With r2SCAN, we obtain for Cu2HgSnSeSTe2 (P1) a mean bond length at the S site for 4-fold coordination of 2.421 Å.

Calculations on Mg2Zn3Se3S2 (Cm) with r2SCAN yield a mean bond length at the S site for 4-fold coordination of 2.397 Å.

With r2SCAN, we obtain for Y4Te3S4 (C2/m) a mean bond length at the S site for 4-fold coordination of 2.728 Å.

Calculations on Mg2Cd2Hg2Te5S (C2) with PBEsol yield a mean bond length at the S site for 4-fold coordination of 2.528 Å and a mean bond length at the Te site for 4-fold coordination of 2.801 Å.

Calculations on Cd2Hg4SeS5 (Cm) with r2SCAN yield a mean bond length at the S site for 4-fold coordination of 2.563 Å and a mean bond length at the Se site for 4-fold coordination of 2.658 Å.

With r2SCAN, we obtain for BeZn3SeTeS2 (Pmm2) a mean bond length at the S site for 4-fold coordination of 2.318 Å.

Calculations on BeCu2SnSeS3 (P1) with HSE06 yield a mean bond length at the S site for 4-fold coordination of 2.302 Å.

With r2SCAN, we obtain for MgCdZn2TeS3 (Cm) a mean bond length at the S site for 4-fold coordination of 2.450 Å and a mean bond length at the Te site for 4-fold coordination of 2.652 Å.